Computed values

When the initial uptake of dimethylbis(methylcyclopentadienyl)hafnium with no inhibitor on bare Cu(111) versus AlN(0001), with NH2 on three in four of the top Al atoms and NH3 on the rest (precursor at 10 Pa) is calculated with transition-state theory on r2SCAN+rVV10 (no better than guessing on published processes) (remark: this method missed its lab check on sticking probabilities; first steps on ideal surfaces, not a film's selectivity; the limits are for a further step that takes 1 s or no time; this approach missed its lab check on selectivity; uptake on AlN is rough; uptake on Cu(111) may be too high), the lower bound on the orders of magnitude by which uptake is faster on Cu(111) than on AlN at 150 °C is 18.5, the lower bound on the orders of magnitude by which uptake is faster on Cu(111) than on AlN at 250 °C is 15.3, the lower bound on the orders of magnitude by which uptake is faster on Cu(111) than on AlN at 350 °C is 13.1, the upper end of the range of log10(rate on Cu(111) / rate on AlN) for uptake at 150 °C is 28.7, the upper end of the range of log10(rate on Cu(111) / rate on AlN) for uptake at 250 °C is 22.2 and the upper end of the range of log10(rate on Cu(111) / rate on AlN) for uptake at 350 °C is 18.6.